Computed values

Formula, Case, Method, Remark, Free-surface segregation energy from a substitutional site in bulk Mo (negative if bound) (solute at its most stable site on either fracture surface) [eV]
ruthenium solute at the Σ3[11̄0](112) symmetrical tilt grain boundary in body-centered cubic molybdenum, area per solute atom of 0.73 nm², DFT (r2SCAN), not checked against measurements, -0.74